Computed values

Q: What does rev-vdW-DF2 give for ScNbC2(11-20) surface in #166 (9.6 Å thick film)?
A: The work function is 3.74 eV.

Task: estimate the HSE06 hybrid DFT result for a sheet of Ge2SSe.
Answer: ionization potential 4.57 eV

Task: estimate the rev-vdW-DF2 result for hcp Y(11-20) surface (3.6 Å thick film) (remark: doubtful: it includes the strain energy of another functional's geometry).
Answer: surface energy 1.22 J/m²

Task: estimate the DFT (PBEsol) result for RuCuAl in #69.
Answer: density of states within about 0.4 eV of the Fermi level 0.561 states/eV per atom